Computed values

Q: What does HSE06 hybrid DFT give for Ga4Cu4Ca3 (I-43m) (remark: doubtful: it includes the strain energy of another functional's geometry)?
A: The enthalpy of formation is -0.30 eV atom⁻¹.

Task: estimate the PBEsol+D3 result for CdRb2F4 (I4/mmm).
Answer: enthalpy of formation -2.69 eV atom⁻¹

Q: What does SevenNet-0 (machine-learned potential) give for zinc-blende beryllium oxide?
A: The enthalpy of formation is -2.77 eV atom⁻¹.
Experimentally, BeO (P63mc) has a formation enthalpy of -3.17 eV/atom (298 K).

Q: What does DFT-LDA give for Ca2Rh2Fe2As3P (C2) (remark: doubtful: it includes the strain energy of another functional's geometry)?
A: The enthalpy of formation is -0.75 eV atom⁻¹.

Task: estimate the MS-B86bl result for Sc3P2 (Pnma) (remark: doubtful: it includes the strain energy of another functional's geometry).
Answer: enthalpy of formation -1.30 eV atom⁻¹

Task: estimate the DFT (PBEsol) result for Ag3Au (C2/m).
Answer: enthalpy of formation -0.04 eV atom⁻¹

Q: What does MS-PBEl give for CdScCsCl6 (P312) (remark: doubtful: it includes the strain energy of another functional's geometry)?
A: The enthalpy of formation is -1.81 eV atom⁻¹.

Q: What does PET-MAD-S 1.6 (machine-learned potential) give for GaAlAg12In2 (I4/mmm)?
A: The enthalpy of formation is -0.01 eV atom⁻¹.

Q: What does DFT-LDA give for calcium hafnate (CaHfO3) (R-3) (remark: doubtful: it includes the strain energy of another functional's geometry)?
A: The enthalpy of formation is -3.79 eV atom⁻¹.
Measurements on CaHfO3 (Pnma) find a formation enthalpy of -425.1 kcal/mol (298 K).

Task: estimate the SCAN+rVV10 result for Ga2PdHf (Pnma) (remark: doubtful: it includes the strain energy of another functional's geometry).
Answer: enthalpy of formation -0.70 eV atom⁻¹

Task: estimate the SevenNet-l3i5 (machine-learned potential) result for RuCo2Ni2 (C2/m).
Answer: enthalpy of formation 0.05 eV atom⁻¹

Task: estimate the r2SCAN+rVV10 result for NiCu2Al (I-4m2).
Answer: enthalpy of formation -0.27 eV atom⁻¹

Q: What does r2SCAN+rVV10 give for Bi2CuCs5 (R-3m)?
A: The enthalpy of formation is -0.45 eV atom⁻¹.

Q: What does r2SCAN meta-GGA give for AlHg2CuSe4 (Pmn21)?
A: The enthalpy of formation is -0.49 eV atom⁻¹.

Task: estimate the revTPSS result for IrAsTe (Pmn21) (remark: doubtful: it includes the strain energy of another functional's geometry).
Answer: enthalpy of formation -0.36 eV atom⁻¹

Q: What does PET-OMAD-S (machine-learned potential) give for Ir4Sb4SeS3 (R3)?
A: The enthalpy of formation is -0.51 eV atom⁻¹.